At the MACE-MPA-0 (machine-learned potential) level, Ga6N2P3As (P3m1) (+3% biaxial strain in the (0001) plane, other dimensions held) (remark: without LO-TO splitting) shows a top zone-centre optical mode of 495 cm⁻¹.
According to M06-SX, Al1 As2 In2 Sb1 (Cm) (remark: doubtful) has a hole effective mass mh* harmonically averaged over directions of 0.139 mₑ.
At the PET-OMAD-S (machine-learned potential) level, C2 Ge1 Si1 (P-4m2) (pressurized to 8 GPa) shows a volume of 10.7 Å³/atom.
According to PBEsol, Cd1 Cu2 Se1 Sn1 Te3 (Cm) (-3% uniaxial deformation along [010]) has a volume of 27.7 Å³/atom.